Crystal & Method & Remark & Result \\
\hline
bimolecular gas-phase exchange GeH₂(CH₃)₂ + Al(CH₃)₃ → GeH(CH₃)₃ + AlH(CH₃)₂ & transition-state theory with Eckart tunneling on PW6B95-D3(BJ)//ωB97X-D3(BJ) & not checked against measurements & log10 of the rate constant in cm³ molecule⁻¹ s⁻¹ (100 °C, high-pressure limit) -27.8; log10 of the rate constant in cm³ molecule⁻¹ s⁻¹ (200 °C, high-pressure limit) -25.1; log10 of the rate constant in cm³ molecule⁻¹ s⁻¹ (300 °C, high-pressure limit) -23.3; log10 of the rate constant in cm³ molecule⁻¹ s⁻¹ (400 °C, high-pressure limit) -22.0 \\
abstraction by F in the gas phase, Al(CH₃CH(CH₃)O)(CH₃)₂ + F → Al(CH₃C(CH₃)O)(CH₃)₂ + HF & transition-state theory with Eckart tunneling on PBE0-D3(BJ)//ωB97X-D3(BJ) & in ωB97M-V at 300 °C it's limited by collisions, so only an upper bound; overstated, as the saddle lies below the reactants; the pair may be trapped as a complex & log10 of the rate constant in cm³ molecule⁻¹ s⁻¹ (100 °C, high-pressure limit) -9.3; log10 of the rate constant in cm³ molecule⁻¹ s⁻¹ (200 °C, high-pressure limit) -9.2; log10 of the rate constant in cm³ molecule⁻¹ s⁻¹ (300 °C, high-pressure limit) -9.2; log10 of the rate constant in cm³ molecule⁻¹ s⁻¹ (400 °C, high-pressure limit) -9.1 \\
protolytic elimination of HF from NbF₂I₃ + HI to form NbFI₄ in the gas phase & transition-state theory with Eckart tunneling on PBE0-D3(BJ)//ωB97X-D3(BJ) & the same calculation in ωB97M-V missed its lab check on rates & log10 of the rate constant in cm³ molecule⁻¹ s⁻¹ (100 °C, high-pressure limit) -19.8; log10 of the rate constant in cm³ molecule⁻¹ s⁻¹ (200 °C, high-pressure limit) -18.5; log10 of the rate constant in cm³ molecule⁻¹ s⁻¹ (300 °C, high-pressure limit) -17.6; log10 of the rate constant in cm³ molecule⁻¹ s⁻¹ (400 °C, high-pressure limit) -17.0 \\
vapour-phase ligand metathesis SiH₂I₂ + Si(CH₃)₃(N(CH₃)₂) → SiHI₂N(CH₃)₂ + SiH(CH₃)₃ & transition-state theory with Eckart tunneling on PBE0-D3(BJ)//ωB97X-D3(BJ) & not checked against measurements & log10 of the rate constant in cm³ molecule⁻¹ s⁻¹ (100 °C, high-pressure limit) -28.5; log10 of the rate constant in cm³ molecule⁻¹ s⁻¹ (200 °C, high-pressure limit) -26.1; log10 of the rate constant in cm³ molecule⁻¹ s⁻¹ (300 °C, high-pressure limit) -24.5; log10 of the rate constant in cm³ molecule⁻¹ s⁻¹ (400 °C, high-pressure limit) -23.3 \\
protolytic elimination of CH₄ from SiH(CH₃)(OCH₃)₂ + CH₃OH to form SiH(OCH₃)₃ in the gas phase & transition-state theory with Eckart tunneling on ωB97M-V//ωB97X-D3(BJ) & this method missed its lab check on rates & log10 of the rate constant in cm³ molecule⁻¹ s⁻¹ (100 °C, high-pressure limit) -36.1; log10 of the rate constant in cm³ molecule⁻¹ s⁻¹ (200 °C, high-pressure limit) -31.8; log10 of the rate constant in cm³ molecule⁻¹ s⁻¹ (300 °C, high-pressure limit) -28.9; log10 of the rate constant in cm³ molecule⁻¹ s⁻¹ (400 °C, high-pressure limit) -26.8 \\
gas-phase abstraction Ti(N(CH3)2)2Cl2 + SiCl3 → Ti(N(CH3)2)2Cl + SiCl4 & transition-state theory with Eckart tunneling on PW6B95-D3(BJ)//ωB97X-D3(BJ) & not checked against measurements; overstated, as the saddle lies below the reactants & log10 of the rate constant in cm³ molecule⁻¹ s⁻¹ (100 °C, high-pressure limit) -15.4; log10 of the rate constant in cm³ molecule⁻¹ s⁻¹ (200 °C, high-pressure limit) -15.6; log10 of the rate constant in cm³ molecule⁻¹ s⁻¹ (300 °C, high-pressure limit) -15.7; log10 of the rate constant in cm³ molecule⁻¹ s⁻¹ (400 °C, high-pressure limit) -15.8 \\
the gas-phase protolysis Al(C2H5)2(CH3O) + CH3OH → Al(C2H5)(CH3O)2 + C2H6 & transition-state theory with Eckart tunneling on ωB97M-V//ωB97X-D3(BJ) & this method missed its lab check on rates; overstated, as the saddle lies below the reactants & log10 of the rate constant in cm³ molecule⁻¹ s⁻¹ (100 °C, high-pressure limit) -12.8; log10 of the rate constant in cm³ molecule⁻¹ s⁻¹ (200 °C, high-pressure limit) -13.2; log10 of the rate constant in cm³ molecule⁻¹ s⁻¹ (300 °C, high-pressure limit) -13.5; log10 of the rate constant in cm³ molecule⁻¹ s⁻¹ (400 °C, high-pressure limit) -13.6 \\
bimolecular gas-phase exchange RhCl₃ + SiH₂Cl₂ → RhHCl₂ + SiHCl₃ & transition-state theory with Eckart tunneling on ωB97M-V//ωB97X-D3(BJ) & not checked against measurements; in ωB97M-V at 300 °C it's limited by collisions, so only an upper bound; a ground state's spin is unsure; needs a change of spin, so may be far slower; overstated, as the saddle lies below the reactants; a second search found a slower path, over a saddle & log10 of the rate constant in cm³ molecule⁻¹ s⁻¹ (100 °C, singlet path, high-pressure limit) -9.6; log10 of the rate constant in cm³ molecule⁻¹ s⁻¹ (200 °C, singlet path, high-pressure limit) -9.5; log10 of the rate constant in cm³ molecule⁻¹ s⁻¹ (300 °C, singlet path, high-pressure limit) -9.7; log10 of the rate constant in cm³ molecule⁻¹ s⁻¹ (400 °C, singlet path, high-pressure limit) -10.1 \\
formation of Sc(N(CH₃)₂)2(SiH₃) and HN(CH₃)₂ from Sc(N(CH₃)₂)3 and SiH₄ in the gas phase & transition-state theory with Eckart tunneling on r2SCAN-D4//ωB97X-D3(BJ) & not checked against measurements & log10 of the rate constant in cm³ molecule⁻¹ s⁻¹ (100 °C, high-pressure limit) -20.0; log10 of the rate constant in cm³ molecule⁻¹ s⁻¹ (200 °C, high-pressure limit) -17.2; log10 of the rate constant in cm³ molecule⁻¹ s⁻¹ (300 °C, high-pressure limit) -15.5; log10 of the rate constant in cm³ molecule⁻¹ s⁻¹ (400 °C, high-pressure limit) -14.6 \\
gas-phase protolysis Si(CH3)3(N(CH3)2) + CH3CH2OH → Si(CH3)2(N(CH3)2)(OCH2CH3) + CH4 & transition-state theory with Eckart tunneling on PW6B95-D3(BJ)//ωB97X-D3(BJ) & the same calculation in ωB97M-V missed its lab check on rates & log10 of the rate constant in cm³ molecule⁻¹ s⁻¹ (100 °C, high-pressure limit) -40.3; log10 of the rate constant in cm³ molecule⁻¹ s⁻¹ (200 °C, high-pressure limit) -35.2; log10 of the rate constant in cm³ molecule⁻¹ s⁻¹ (300 °C, high-pressure limit) -31.8; log10 of the rate constant in cm³ molecule⁻¹ s⁻¹ (400 °C, high-pressure limit) -29.3 \\
gas-phase silylation reaction Ta((CH₃)₃CN)(N(CH₃)₂)3 + SiH₂Cl₂ → Ta((CH₃)₃CN)(N(CH₃)₂)2(SiHCl₂) + HN(CH₃)₂ & transition-state theory with Eckart tunneling on PBE0-D3(BJ)//ωB97X-D3(BJ) & not checked against measurements & log10 of the rate constant in cm³ molecule⁻¹ s⁻¹ (100 °C, high-pressure limit) -25.3; log10 of the rate constant in cm³ molecule⁻¹ s⁻¹ (200 °C, high-pressure limit) -23.2; log10 of the rate constant in cm³ molecule⁻¹ s⁻¹ (300 °C, high-pressure limit) -21.8; log10 of the rate constant in cm³ molecule⁻¹ s⁻¹ (400 °C, high-pressure limit) -20.8 \\
the gas-phase protolysis GeCl2(NH2)2 + NH3 → GeCl(NH2)3 + HCl & transition-state theory with Eckart tunneling on CCSD(T)//ωB97X-D3(BJ) & the same calculation in ωB97M-V missed its lab check on rates; its basis overbinds saddles with such heavy atoms, so the barrier is probably too low & log10 of the rate constant in cm³ molecule⁻¹ s⁻¹ (100 °C, high-pressure limit) -17.6; log10 of the rate constant in cm³ molecule⁻¹ s⁻¹ (200 °C, high-pressure limit) -16.8; log10 of the rate constant in cm³ molecule⁻¹ s⁻¹ (300 °C, high-pressure limit) -16.3; log10 of the rate constant in cm³ molecule⁻¹ s⁻¹ (400 °C, high-pressure limit) -15.9 \\
protolytic elimination of HCl from RhCl₃ + H₂O₂ to form Rh(OOH)Cl₂ in the gas phase & transition-state theory with Eckart tunneling on r2SCAN-D4//ωB97X-D3(BJ) & the same calculation in ωB97M-V missed its lab check on rates; a ground state's spin is unsure; overstated, as the saddle lies below the reactants & log10 of the rate constant in cm³ molecule⁻¹ s⁻¹ (100 °C, high-pressure limit) -9.4; log10 of the rate constant in cm³ molecule⁻¹ s⁻¹ (200 °C, high-pressure limit) -9.4; log10 of the rate constant in cm³ molecule⁻¹ s⁻¹ (300 °C, high-pressure limit) -9.6; log10 of the rate constant in cm³ molecule⁻¹ s⁻¹ (400 °C, high-pressure limit) -10.0 \\
protolytic elimination of CH₄ from Al(CH₃)Cl₂ + HCl to form AlCl₃ in the gas phase & transition-state theory with Eckart tunneling on PBE0-D3(BJ)//ωB97X-D3(BJ) & the same calculation in ωB97M-V missed its lab check on rates & log10 of the rate constant in cm³ molecule⁻¹ s⁻¹ (100 °C, high-pressure limit) -13.9; log10 of the rate constant in cm³ molecule⁻¹ s⁻¹ (200 °C, high-pressure limit) -13.8; log10 of the rate constant in cm³ molecule⁻¹ s⁻¹ (300 °C, high-pressure limit) -13.7; log10 of the rate constant in cm³ molecule⁻¹ s⁻¹ (400 °C, high-pressure limit) -13.6 \\
protolytic elimination of CH₄ from SiCl₂(CH₃)₂ + HCl to form SiCl₃CH₃ in the gas phase & transition-state theory with Eckart tunneling on r2SCAN-D4//ωB97X-D3(BJ) & the same calculation in ωB97M-V missed its lab check on rates & log10 of the rate constant in cm³ molecule⁻¹ s⁻¹ (100 °C, high-pressure limit) -37.2; log10 of the rate constant in cm³ molecule⁻¹ s⁻¹ (200 °C, high-pressure limit) -32.2; log10 of the rate constant in cm³ molecule⁻¹ s⁻¹ (300 °C, high-pressure limit) -28.8; log10 of the rate constant in cm³ molecule⁻¹ s⁻¹ (400 °C, high-pressure limit) -26.5 \\
oxidative addition reaction Ir(CH₂CHCH₂)(CO)₃ + N₂H₄ → Ir(CH₂CHCH₂)(NH₂)₂(CO)₃ in the gas phase & transition-state theory with Eckart tunneling on PW6B95-D3(BJ)//ωB97X-D3(BJ) & the same calculation in ωB97M-V missed its lab check on rates; may be far slower at low pressure & log10 of the rate constant in cm³ molecule⁻¹ s⁻¹ (100 °C, high-pressure limit) -45.6; log10 of the rate constant in cm³ molecule⁻¹ s⁻¹ (200 °C, high-pressure limit) -38.6; log10 of the rate constant in cm³ molecule⁻¹ s⁻¹ (300 °C, high-pressure limit) -34.0; log10 of the rate constant in cm³ molecule⁻¹ s⁻¹ (400 °C, high-pressure limit) -30.8 \\